Task: estimate the r²SCAN+rVV10 result for the reaction SiH4(g) + Cl* → SiH3* + HCl(g) (exchange with a surface group; the two bonds swap partners) at a surface Si atom on Cl-covered Si(001)-2×1 (2.36 nm² cell) (remark: other bonds change too).
Answer: length of the new Si-Si bond in the product 2.35 Å